DFT results

Q: What does r2SCAN+rVV10 give for half-Heusler BiCoZr?
A: The shear modulus is 72 GPa and the Young's modulus is 184 GPa.

Task: estimate the r²SCAN result for a (001)-oriented surface of Tl-1201 (CuSr2TlO5) [No. 123].
Answer: surface energy 0.93 J/m²

Q: What does r²SCAN give for orthorhombic Ga5Ni3Hf2 (041) [No. 36] (spin-unpolarized)?
A: The surface energy is 1.72 J/m².

Task: estimate the r²SCAN result for rhombohedral FeMg2BiO6 [No. 146].
Answer: shear modulus 77 GPa and Young's modulus 198 GPa

Q: What does DFT (HSE06) give for CaVO2 [R-3m]?
A: The band gap of the HSE06 run from which G0W0 starts is 3.37 eV.

Q: What does r²SCAN give for monoclinic In3CuCa2 [No. 8]?
A: The volume is 24.7 Å³ per atom.

Task: estimate the r2SCAN+U result for orthorhombic CrAlF5 [No. 71] (remark: the magnetic order is undecided).
Answer: largest atomic moment 3.12 μB, magnetisation 0.56 T and lead of parallel spins over the best other order 0.0 meV per magnetic atom

Q: What does G₀W₀@r2SCAN, before the exciton give for tetragonal CaLi2GeO4 [No. 121]?
A: The calculated band gap by G0W0, before the exciton is 7.38 eV.

Task: estimate the r²SCAN result for rhombohedral PbZr4C3 (01-18) [No. 166].
Answer: surface energy 1.45 J/m²

Task: estimate the r²SCAN result for B2 AlPd.
Answer: bulk modulus 172 GPa

Q: What does r²SCAN give for Li8Bi2Te [Immm]?
A: The bulk modulus is 27 GPa.

Task: estimate the r²SCAN result for orthorhombic W3Ta (010) [No. 71].
Answer: work function 4.78 eV

Q: What does r²SCAN give for Ca(SH)2 [Pnnm]?
A: The volume is 19.5 Å³ per atom.

Q: What does r²SCAN give for the (110) surface of Co2RhS4 [Imma] (remark: may be polar)?
A: The surface energy is 0.93 J/m².

Q: What does r²SCAN give for tetragonal Cu2Y3 [No. 127] (remark: the crystal is unstable)?
A: The energy given off on taking up H2 is 2.74 eV per molecule.

Q: What does HSE give for γ-AlLiSiO4?
A: The calculated band gap is 7.04 eV.